Ti3NiZn2 (P4mm, no. 99) by r²SCAN+rVV10 => elongation of the Wulff polyhedron 1, flatness of the equilibrium crystal shape 1.06, relative area of the most exposed facet family in the Wulff construction 26 %, surface energy weighted by Wulff facet area fractions 2.286 J m-2, ΔE_f (5 nm particle) -0.006 eV per atom, Wulff shape sphericity Ψ 0.95
thortveitite-type Sc2Ge2O7, Fe at an interstitial site (Fe_i) by r²SCAN (remark: with the framework broken) => E_b of one added Fe atom -3.19 eV
zinc-blende GaBi (F-43m) by r²SCAN+rVV10 => net magnetic moment μ 0.00 μB per atom
Fe11Ti5O24 (P1) by r²SCAN => B_0 199 GPa
ZnGaPS (Pmm2, no. 25) by r²SCAN+rVV10 => V/N 19.9 Å³ per atom
scheelite-type LaAsO4, (001) face by r²SCAN+rVV10 => electron affinity (semilocal DFT) 2.48 eV, IE (semilocal DFT) 7.46 eV
Ti2MnFe3 (P63/mmc), (10-11) surface by r²SCAN => electron work function 3.51 eV
MoIr2 (Pnma), neutral Ir vacancy by r²SCAN => ΔM_tot per vacancy 0.00 μB
Gd2Zn6Ge3 (P-62m, no. 189) by r²SCAN => enthalpy of formation -0.44 eV per atom
CsErFeSe3 (Cmcm, no. 63), (010) face by r²SCAN (remark: 4f levels left out) => VBM depth below vacuum 1.90 eV
LiNdBi (Pnma, no. 62), (210) face by r²SCAN+rVV10 => surface formation energy 0.88 J m-2
stannite Cu2CdGeSe4 by r²SCAN => net magnetic moment μ 0.00 μB per atom
ThPtAl4 (Cmcm, no. 63) by r²SCAN => V/N 19.1 Å³ per atom
Mn3V2O8 (Cmce, no. 64) by HSE => calculated band gap 3.04 eV
Tb2Zn2Ga3 (Cmcm, no. 63), (021) face by r²SCAN => surface formation energy 1.44 J m-2
TlLu7Y8O16(O2)8 (Cm, no. 8) by r²SCAN => enthalpy of formation -3.04 eV per atom